Simulation summary

- monoclinic GdTa$_{3}$O$_{9}$ [C2/m, #12]: r2SCAN V$_{zz}$(Gd) 17.1 ×10²¹ V/m², asymmetry parameter of the electric field gradient at Gd 0.46, Gd quadrupolar coupling magnitude 526 MHz, position of the highest-frequency peak in the gadolinium NQR spectrum 272 MHz
- monoclinic C$_{20}$H$_{8}$S$_{2}$ [P2$_{1}$/c, #14]: r2SCAN+rVV10 V$_{zz}$(S) 19.5 ×10²¹ V/m², asymmetry parameter of the electric field gradient at S 0.87, S quadrupolar coupling magnitude 32.8 MHz, position of the highest-frequency peak in the sulfur NQR spectrum 18.3 MHz
- triclinic Pd$_{2}$Au$_{3}$Bi$_{2}$ [P-1, #2]: r2SCAN V$_{zz}$(Pd) -3.21 ×10²¹ V/m², asymmetry parameter of the electric field gradient at Pd 0.72, Pd quadrupolar coupling magnitude 51.3 MHz, position of the highest-frequency peak in the palladium NQR spectrum 14.2 MHz, V$_{zz}$(Bi) 17.3 ×10²¹ V/m², asymmetry parameter of the electric field gradient at Bi 0.82
- trigonal LaAgMo$_{2}$O$_{8}$ [P-3m1, #164]: r2SCAN V$_{zz}$(Ag) -1.87 ×10²¹ V/m², asymmetry parameter of the electric field gradient at Ag 0.00, V$_{zz}$(La) -14.5 ×10²¹ V/m², asymmetry parameter of the electric field gradient at La 0.00, La quadrupolar coupling magnitude 72.0 MHz, position of the highest-frequency peak in the lanthanum NQR spectrum 15.4 MHz
- monoclinic CH$_{6}$N$_{5}$NaO$_{3}$ [C2/c, #15]: r2SCAN+rVV10 V$_{zz}$(C) -1.17 ×10²¹ V/m², asymmetry parameter of the electric field gradient at C 0.51
- tetragonal Ca$_{4}$As$_{2}$S [I-42d, #122]: r2SCAN V$_{zz}$(Ca) -1.85 ×10²¹ V/m², asymmetry parameter of the electric field gradient at Ca 0.10, Ca quadrupolar coupling magnitude 1.82 MHz, position of the highest-frequency peak in the calcium NQR spectrum 0.390 MHz, V$_{zz}$(As) 4.91 ×10²¹ V/m², asymmetry parameter of the electric field gradient at As 0.67
- Zr5Te [C2/m]: r2SCAN V$_{zz}$(Te) -10.5 ×10²¹ V/m², asymmetry parameter of the electric field gradient at Te 0.32
- orthorhombic AgCrTiSe$_{4}$ [Ima2, #46]: r2SCAN V$_{zz}$(Ti) 1.24 ×10²¹ V/m², asymmetry parameter of the electric field gradient at Ti 0.88, Ti quadrupolar coupling magnitude 7.40 MHz, position of the highest-frequency peak in the titanium NQR spectrum 1.45 MHz